Calculated properties

- NaAlSi (P4/nmm), (100) surface, 12.3 Å film: PET-OMAD-S (machine-learned potential) surface formation energy 0.70 J m⁻²
- Ga3InAsPSb2 (I212121): DFT-HSE06 volume 26.5 Å3/atom
- Sn4Ti6Y (R-3m), (10-11) surface, t_film = 14.5 Å: HSE03 (remark: doubtful: it includes the strain energy of another functional's geometry) surface formation energy 1.66 J m⁻²
- Pb3SnS4 (Amm2), As substituting for S (next to 3 Pb and 2 Sn), 1 in 12: DFT (LDA) (remark: doubtful: it includes the strain energy of another functional's geometry) substitutional energy 2.05 eV
- ZrPtSe2Te2 (Cm), sheet, 1 layer: HSEsol computed minimum vertical band gap 1.138 eV
- Mn3Si (Fm-3m), Sn substituting for Mn (next to 8 Mn), 1 in 24: PET-OMat-S (machine-learned potential) substitutional energy 2.52 eV
- V3Ti (Cmcm), (0 0 1) surface, t_film = 4.2 Å: DFT-r2SCAN N(E) within ~0.2 eV of E_F 1.012 states/eV per atom
- Zn2Ca (P63/mmc), neutral Zn vacancy (V_Zn) (6-fold site), Zn-rich limit, 36-atom supercell: DFT-r2SCAN formation enthalpy 1.60 eV
- BiCs2F6 (P-3m1), (10-10) surface, t_film = 22.4 Å: DFT-HSE06 work function Φ 5.33 eV
- InPS (P21/m): DFT-PBEsol computed VBM–CBM gap 0.00 eV
- AlInSe2 (C2/c): BLYP hole effective mass (harmonic mean over directions) 0.495 m_0
- ScMo2Al3In (Fmm2): DFT-PBEsol v_L (polycrystal) 6.417 km s⁻¹, polycrystalline transverse sound velocity 3.690 km s⁻¹, Debye temperature from elastic constants 473.8 K